DFT results

CuLi$_2$O$_2$ [C2/m], Cd-on-Li substitution, 1 out of 12
functional: MVS
net spin moment of the cell: 5 μB
largest spin moment on one atom: 0.515 μB